Computed values

r2SCAN+rVV10 gives Al2CuSiTe6 (P2/m) a calculated band gap of 0.43 eV.

r2SCAN+U predicts that Cr2GaNaO4 (P-3m1) has a calculated band gap of 0.00 eV.

r2SCAN+rVV10 gives BiCu4O3 (P21/c) a calculated band gap of 0.72 eV.

r2SCAN+rVV10 predicts that Cu5AlO3S (P-3m1) has a calculated band gap of 0.09 eV.

r²SCAN gives β-hexaboron monoxide a calculated band gap of 2.08 eV.

HSE gives Bi3O18Os3Rb2Sc2Ti (P3) a calculated band gap of 1.37 eV.

r²SCAN predicts that Ba3F4P2 (C222) has a calculated band gap of 0.80 eV.

HSE predicts that Cu3AsTe4 (P-43m) has a calculated band gap of 0.00 eV.

r²SCAN gives BaN4Ti2Zn (P3121) a calculated band gap of 1.73 eV.

r²SCAN predicts that AlGdO2 (R-3m) has a calculated band gap of 0.00 eV.

r2SCAN+rVV10 predicts that Bi2CsO6V (Pca21) has a calculated band gap of 2.92 eV.

r²SCAN predicts that Nb2V4InSn (Amm2) has a calculated band gap of 0.00 eV.

r2SCAN+U+rVV10 predicts that CrF8Ti (I41/a) has a calculated band gap of 1.54 eV.

r2SCAN+U gives C3Li4Mn2O15 (R3c) a calculated band gap of 1.41 eV.

HSE predicts that AlCu2FeTe4 (P-4m2) has a calculated band gap of 0.97 eV.

HSE predicts that B9BeH3O16 (P1) has a calculated band gap of 9.27 eV.

r2SCAN+rVV10 gives Rb2Cr2Te2S (P2/m) a calculated band gap of 0.44 eV.

r2SCAN+D4 gives As4GeTe7 (P-3m1) a calculated band gap of 0.35 eV.

HSE gives Be2Na2O4Zn (Cm) a calculated band gap of 3.19 eV.

r2SCAN+rVV10 predicts that GeRh2S5 (C2) has a calculated band gap of 0.96 eV.

HSE06 with spin-orbit coupling predicts that CuIn2AsS2 (I-4m2) has a calculated band gap of 0.63 eV.

HSE gives manganous oxide (P42/mnm) a calculated band gap of 1.93 eV. In experiments on MnO (Fm-3m), the band gap is 3.6 eV (298 K).

r2SCAN+U+rVV10 predicts that Fe2Ni2O9Te2 (P321) has a calculated band gap of 2.44 eV.

HSE gives S17Se13W9 (P1) a calculated band gap of 2.10 eV.

HSE gives C2ClCs3N2 (P-3m1) a calculated band gap of 6.22 eV.

r²SCAN gives GaMoO2 (P21/m) (spin-restricted) a calculated band gap of 0.56 eV.

r2SCAN+rVV10 gives RuSbTe4 (P63/mmc) a calculated band gap of 0.00 eV.

r2SCAN+rVV10 predicts that zirconium dinitrate oxide (P-31c) has a calculated band gap of 3.08 eV.

r²SCAN predicts that N6Nb5 (P63/mcm) has a calculated band gap of 0.00 eV.

DD-RSH-CAM with spin-orbit coupling predicts that ZnGe2(NH3)2(CH3)2SeS3 (P1) has a calculated band gap of 5.71 eV.

r2SCAN+U+rVV10 predicts that NiMo2O7 (C2) has a calculated band gap of 2.07 eV.

r²SCAN gives Sb4Sr3Y2 (R3) a calculated band gap of 0.90 eV.